DFT results

Compound, Symmetry, Method, Absorption of a small sphere in water (400 to 700 nm) [μm²/μm³], Absorption of a small sphere in water (700 to 1350 nm) [μm²/μm³]
Sr2AgSi (strontium silver silicide), "R3m, No. 160", r2SCAN+rVV10, 29, 11
Cu4GeP3Sr2, "P-4m2, No. 115", r2SCAN, 17, 8.7
Hf-Zr-Cu-Zn compound HfZrCuZn, "F-43m, No. 216", r2SCAN, 16, 5.1
Mg-Ag-In compound MgAg4In, "C2/m, No. 12", r2SCAN, 18, 2.2
BaPt2In9, P6/mmm, r2SCAN, 13, 2.9
BS4Sc5, "I4/m, No. 87", r2SCAN, 21, 15
Ba-Al compound Ba21Al40, "P31m, No. 157", r2SCAN, 14, 5.0
Sc3Se4 (scandium selenide), "Cmmm, No. 65", r2SCAN, 6.4, 13
La-Y-Mg-Au compound LaY2MgAu4, "R-3m, No. 166", r2SCAN, 27, 4.1
ordered CaNi2Ge0.5Si0.5, "P-3m1, No. 164", r2SCAN, 27, 6.1
Mg7Ga5, C2/m, r2SCAN, 5.1, 1.3
Ni-Rh-Ga compound NiRh4Ga5, "P4/mmm, No. 123", r2SCAN, 17, 7.1
Hf-Mo-Al compound HfMoAl, "Amm2, No. 38", r2SCAN, 13, 4.2
Ge3Pd4SbSr2, "P-4m2, No. 115", r2SCAN, 34, 4.4
NiIr2Cu, P4mm, r2SCAN, 10, 2.1
Pd-Au-Al compound Pd2Au6Al, "C2/m, No. 12", r2SCAN, 27, 3.4